Simulation summary

HSE gives wurtzite GaN containing 12.5 at.% scandium relative to total cations (zero stress, one Ga42Sc6N48 special quasirandom structure (SQS), single-domain) (remark: not checked against measurements) an elastic constant C11 of 333 GPa, an elastic constant C12 of 135 GPa, an elastic constant C13 of 110 GPa, an elastic constant C33 of 333 GPa and an elastic constant C44 of 91 GPa.